DFT results

| Formula | Symmetry | Case | Method | Remark | E(−/2−) - E_VBM [eV] | E_CBM - E(−/2−) [eV] |
|---|---|---|---|---|---|---|
| quartz (silicon dioxide) | P3221, trigonal | O-Zr pair (O_{i}–Zr_{Si}), M_tot = 1 μ_B at q = -1, M_tot = 0 μ_B at q = -2, metastable state at q = -1 | HISS | this method missed its lab check | 4.81 | 4.17 |